Computed values

TiNbCu6 (P4/mmm) by HSE06 => E_form 0.08 eV/atom
tetragonal Hg2SiGeP4 (I-4) by SCAN0 => V/N 21.2 A^3/atom
tetragonal Na2GeN2 (I4/mmm) by HSEsol => theoretical VBM–CBM gap 1.43 eV
trigonal Rh3Zn2Sb (P-3m1), +3% uniaxial strain parallel to [11-20] by GGA-PBEsol => near-Fermi-level density of states (DOS, window half-width ≈ 0.2 eV) 0.546 states/eV per atom, uniaxial tensile stress (negative in compression) 5.275 GPa
Fe2Ni2Al (R-3m) by r²SCAN => near-Fermi-level density of states (DOS, window half-width ≈ 0.2 eV) 0.798 states/eV per atom, spin polarization around the Fermi energy -61.92 %, largest atomic spin magnetic moment 2.851 μ_B
tetragonal Al2S2Se (I4_1md) by GGA-PBEsol => directionally averaged long-wavelength refractive index 2.216, birefringence (n_e − n_o) -0.057
tetragonal NbVMo2 (P4/mmm) by OFR2 => V/N 15.3 A^3/atom
Hf4Au4In3Ga (P-43m) by HSE06 => highest Γ-point phonon frequency of the simulation cell 183.8 1/cm, E_mix (ref. HfAuIn and HfAuGa, both F-43m) 8.308 meV per atom
orthorhombic AlInSbBi (Pmm2) by GGA-PBEsol => bulk elastic modulus 43 GPa
RbKCd2As2 (P-3m1) by GGA-PBEsol => V/N 30.4 A^3/atom
GeSi3 (P-4m2), -1.5% biaxial strain in the (001) plane by WC (remark: doubtful: the gap is so narrow that the bands may be crossed or inverted) => theoretical VBM–CBM gap 0.08 eV
HfS2 (R-3m) by PET-MAD-S 1.6+D3(BJ) (machine-learned potential) => energy relative to the 1T phase 4.16 meV per atom